Calculations on a (11-23) grain boundary in ruthenium with sulfur replacing the host atom at the compressed site with r2SCAN yield a ΔE_seg per defect of -2.57 eV, a grain boundary excess energy of 0.377 J/m^2, an excess volume per unit grain boundary area of 0.661 Å and a specific resistance of 0.9695 fΩ m². Calculations on a Σ3 (110) twist grain boundary in Mo with S at interstitial site 3 with PET-MAD (a learned potential) yield a ΔE_seg per defect of -0.229 eV and an excess volume per unit grain boundary area of 0.542 Å.